Computed values

crystal & space group & method & result \\
\hline
Y$_{3}$Ni$_{2}$ & R$\bar{3}$ & r²SCAN & Y 4d orbital occupancy per atom 2.1; occupied Y 4d band center relative to the Fermi level -1.78 eV; Ni 3d orbital occupancy per atom 8.9; occupied Ni 3d band center relative to the Fermi level -1.99 eV \\
NaV3O6 & P-1 & r2SCAN+U & V 3d orbital occupancy per atom 3.0; mean energy of the filled vanadium 3d states measured from the valence band edge -3.59 eV; O 2p orbital occupancy per atom 4.9; mean energy of the filled oxygen 2p states measured from the valence band edge -4.47 eV \\
Nb$_{4}$NiAs & P4/mcc & r²SCAN & As 4p orbital occupancy per atom 3.5; occupied As 4p band center relative to the Fermi level -5.15 eV \\
Sc$_{3}$Mn$_{2}$RhGe$_{3}$ & Amm2 & r²SCAN & Sc 3d orbital occupancy per atom 1.9; occupied Sc 3d band center relative to the Fermi level -2.17 eV; Mn 3d orbital occupancy per atom 5.6; occupied Mn 3d band center relative to the Fermi level -3.26 eV; Rh 4d orbital occupancy per atom 8.4; occupied Rh 4d band center relative to the Fermi level -2.73 eV \\
CrRh$_{3}$Zn$_{2}$ & Cmmm & r²SCAN & Cr 3d orbital occupancy per atom 4.8; occupied Cr 3d band center relative to the Fermi level -2.22 eV; Rh 4d orbital occupancy per atom 8.5; occupied Rh 4d band center relative to the Fermi level -2.51 eV; Zn 3d orbital occupancy per atom 10; occupied Zn 3d band center relative to the Fermi level -6.92 eV \\
Ti$_{2}$Fe$_{5}$SiB$_{2}$ & P4/mbm & r²SCAN & B 2p orbital occupancy per atom 2.7; occupied B 2p band center relative to the Fermi level -4.17 eV \\
Rh$_{2}$Ta$_{9}$S$_{6}$ & P$\bar{6}$2m & r²SCAN & Rh 4d orbital occupancy per atom 8.1; occupied Rh 4d band center relative to the Fermi level -3.92 eV; Ta 5d orbital occupancy per atom 4.0; occupied Ta 5d band center relative to the Fermi level -3.12 eV; S 3p orbital occupancy per atom 4.4; occupied S 3p band center relative to the Fermi level -5.38 eV \\
SrSnBi$_{4}$ & C2/m & r2SCAN+rVV10 & Sn 5s orbital occupancy per atom 1.7; occupied Sn 5s band center relative to the Fermi level -6.65 eV; Sn 5p orbital occupancy per atom 2.4; Bi 6s orbital occupancy per atom 1.9; occupied Bi 6s band center relative to the Fermi level -10.93 eV; Bi 6p orbital occupancy per atom 3.4 \\
V5Al2 & C2/m & r²SCAN & V 3d orbital occupancy per atom 4.0; occupied V 3d band center relative to the Fermi level -1.38 eV; Al 3p orbital occupancy per atom 2.5; occupied Al 3p band center relative to the Fermi level -2.73 eV \\
In$_{3}$ThCl$_{7}$ & Cm & r2SCAN+rVV10 & In 5s orbital occupancy per atom 1.9; mean energy of the filled indium 5s states measured from the valence band edge -2.09 eV; In 5p orbital occupancy per atom 0.8; Th 6d orbital occupancy per atom 2.0; Th 5f orbital occupancy per atom 0.6; mean energy of the filled thorium 5f states measured from the valence band edge -2.53 eV \\
Ti$_{4}$Rh$_{3}$Pd$_{2}$ & C2/m & r²SCAN & Ti 3d orbital occupancy per atom 2.8; occupied Ti 3d band center relative to the Fermi level -2.39 eV; Rh 4d orbital occupancy per atom 8.3; occupied Rh 4d band center relative to the Fermi level -3.00 eV; Pd 4d orbital occupancy per atom 9.2; occupied Pd 4d band center relative to the Fermi level -4.02 eV \\
K$_{3}$EuGe$_{3}$O$_{8}$(OH)$_{2}$ & Pnma & r²SCAN & K 3p orbital occupancy per atom 6.0; mean energy of the filled potassium 3p states measured from the valence band edge -12.19 eV; Eu 5d orbital occupancy per atom 1.2; mean energy of the filled europium 5d states measured from the valence band edge -2.68 eV; Eu 4f orbital occupancy per atom 6.2; mean energy of the filled europium 4f states measured from the valence band edge -0.75 eV \\
Ag$_{4}$Te$_{2}$S & C2/m & r²SCAN & S 3p orbital occupancy per atom 5.0; occupied S 3p band center relative to the Fermi level -3.32 eV \\
Ho$_{3}$Si$_{3}$O$_{10}$F & P2$_{1}$/c & r²SCAN & Ho 5d orbital occupancy per atom 1.1; mean energy of the filled holmium 5d states measured from the valence band edge -2.98 eV; Si 3p orbital occupancy per atom 0.9; mean energy of the filled silicon 3p states measured from the valence band edge -3.99 eV; O 2p orbital occupancy per atom 5.1; mean energy of the filled oxygen 2p states measured from the valence band edge -2.30 eV \\
Cu$_{3}$Ag & R$\bar{3}$m & r²SCAN & Cu 3d orbital occupancy per atom 9.8; occupied Cu 3d band center relative to the Fermi level -2.79 eV; Ag 4d orbital occupancy per atom 9.8; occupied Ag 4d band center relative to the Fermi level -5.29 eV \\
La$_{2}$Ru$_{2}$Zn$_{2}$C & C2/m & r²SCAN & La 5d orbital occupancy per atom 2.3; occupied La 5d band center relative to the Fermi level -2.27 eV; La 4f orbital occupancy per atom 0.2; occupied La 4f band center relative to the Fermi level -1.82 eV; Ru 4d orbital occupancy per atom 7.4; occupied Ru 4d band center relative to the Fermi level -2.48 eV \\
Ba$_{7}$GeN$_{6}$ & Pbcn & r²SCAN & N 2p orbital occupancy per atom 4.6; mean energy of the filled nitrogen 2p states measured from the valence band edge -1.08 eV \\
Y2RuPdAl4 & Amm2 & r²SCAN & Y 4d orbital occupancy per atom 2.0; occupied Y 4d band center relative to the Fermi level -2.32 eV; Ru 4d orbital occupancy per atom 7.7; occupied Ru 4d band center relative to the Fermi level -2.12 eV; Pd 4d orbital occupancy per atom 9.3; occupied Pd 4d band center relative to the Fermi level -4.06 eV \\
Ba$_{8}$Rh$_{3}$Ag$_{2}$ & C2/m & r²SCAN & Ba 5p orbital occupancy per atom 6.0; occupied Ba 5p band center relative to the Fermi level -13.90 eV; Rh 4d orbital occupancy per atom 9.1; occupied Rh 4d band center relative to the Fermi level -1.53 eV; Ag 4d orbital occupancy per atom 9.9; occupied Ag 4d band center relative to the Fermi level -4.88 eV \\
CaLaGe & P$\bar{6}$2m & r²SCAN & Ge 4p orbital occupancy per atom 3.5; occupied Ge 4p band center relative to the Fermi level -1.58 eV \\
ScTiCoRu & P4mm & r²SCAN & Ru 4d orbital occupancy per atom 7.5; occupied Ru 4d band center relative to the Fermi level -2.56 eV \\
KReH2Cl8 & P-1 & r2SCAN+rVV10 & K 3p orbital occupancy per atom 6.0; mean energy of the filled potassium 3p states measured from the valence band edge -12.62 eV; Re 5d orbital occupancy per atom 4.8; mean energy of the filled rhenium 5d states measured from the valence band edge -3.77 eV; H 1s orbital occupancy per atom 0.4; mean energy of the filled hydrogen 1s states measured from the valence band edge -5.99 eV \\
ZnVO(PO$_{4}$) & C2/c & r2SCAN+U & Zn 3d orbital occupancy per atom 9.9; mean energy of the filled zinc 3d states measured from the valence band edge -6.30 eV; V 3d orbital occupancy per atom 3.1; mean energy of the filled vanadium 3d states measured from the valence band edge -2.25 eV; P 3p orbital occupancy per atom 1.0; mean energy of the filled phosphorus 3p states measured from the valence band edge -7.32 eV \\
Ni$_{6}$AlAs & P4/mmm & r²SCAN & As 4p orbital occupancy per atom 3.7; occupied As 4p band center relative to the Fermi level -5.86 eV \\